crystal  space group  system  functional  remark  result  observed
antimony trisulfide (Sb2S3)  No. 62  two-dimensional (2D) nanosheet, 1 layer  PET-OMAD-S+D3(BJ) (machine-learned potential)  -  cleavage energy 0.82 J/m2  -
ZrMoN2  P-6  -  r2SCAN meta-GGA  doubtful  density of states N(E) averaged over approximately EF ± 0.4 eV 0.252 states/eV per atom  -
wurtzite gallium nitride  No. 186  -  PW91  -  theoretical lowest direct bandgap 1.681 eV  band gap = 3.39 eV (2H, direct)
CoSiTi(100) surface  No. 62  9.2 Å film  r2SCAN meta-GGA  -  density of states N(E) averaged over approximately EF ± 0.2 eV 0.699 states/eV per atom  -
Br3Mg2PSn  No. 123  -  SCAN  -  density of states N(E) averaged over approximately EF ± 0.4 eV 0.095 states/eV per atom  -
MnNbP2(10-10) surface  No. 164  5.6 Å film  DFT (PBEsol)  -  surface energy σ 1.77 J/m2  -
Hg2S2SeZn  No. 156  -  DFT (PBE)  doubtful  elastic stiffness coefficient c44 16.66 GPa; ν (Hill average) 0.351; longitudinal sound velocity vl (polycrystalline) 3.340 km/s; shear sound speed (polycrystalline) 1.600 km/s; elastic Debye temperature θD 181.4 K  -
Mg4H2O5  P-3m1  sheet, 1 layer  HSE06@PBE  -  theoretical energy gap 4.16 eV  -
thallium tetrafluoroaluminate (TlAlF4)  No. 140  Si on the Al site (Si_Al), 1 in 4  DFT-LDA  doubtful  net spin magnetization integrated over the cell 0.001 μB; maximum atom-resolved spin moment 0.000 μB  -
ordered Sn0.25Si0.25Ge0.5  No. 160  B on the Si site (B_Si), 1 in 7  optB88-vdW  -  energy of substitution 1.05 eV  -
hcp gold(0001) surface  -  12.0 Å film  DFT-LDA  -  density of states N(E) averaged over approximately EF ± 0.2 eV 0.323 states/eV per atom  -
NbS2Se2W  No. 8  two-dimensional (2D) nanosheet, 2 layers  PBE+D3(BJ)  -  density of states N(E) averaged over approximately EF ± 0.2 eV 0.546 states/eV per atom  -